Simulation summary

| Compound | Space group | Functional | Remark | Hg₂Zn₂STe₃–Hg₂Zn₂SeTe₃ mixing energy (Cm endmembers as reference) [meV atom⁻¹] |
|---|---|---|---|---|
| Hg₄SSeTe₆Zn₄ | P1 | HSE06 | doubtful: it includes the strain energy of another functional's geometry | -0.254 |